{"compound": "InGaZnO₄ (amorphous)", "system": "Zn atom (with a share of the trapped electrons; neighbours O at 1.85, 1.88 and 1.95 Å; nearest metal In at 2.89 Å; 3.29 Å from the defect) at an O vacancy (charge 0; the missing O was bonded to 2 Ga and 1 Zn; nearest metals In at 2.1 Å, Zn at 2.1 Å, Ga at 2.2 Å, Ga at 2.9 Å and In at 3.2 Å)", "method": "r²SCAN", "remark": "a learned potential made the glass", "increase in s-electron count within the atomic sphere relative to the same atom without the defect": 0.06}